{"compound": "lanthanum indate", "space_group": "R-3c", "method": "r2SCAN+D3(BJ)", "formation energy [eV per atom]": -2.8}
{"compound": "Ti4Cu", "space_group": "I4/mmm", "method": "SevenNet-l3i5 (machine-learned potential)", "bulk modulus [GPa]": 116}
{"compound": "Bi2SSeTe", "space_group": "P21/m", "method": "r2SCAN+D3(BJ)", "formation energy [eV per atom]": -0.4}
{"compound": "BaScSn", "space_group": "P4/nmm", "method": "SevenNet-l3i5 (machine-learned potential)", "remark": "doubtful: it relaxed to a cell whose proportions differ from the given one's by over 8%", "shear modulus (Hill average) [GPa]": 12.38, "Young's modulus (Hill average) [GPa]": 31.97, "elastic constant C11 [GPa]": 45.93, "elastic constant C12 [GPa]": 14.11, "elastic constant C13 [GPa]": 20.20, "elastic constant C33 [GPa]": 30.75}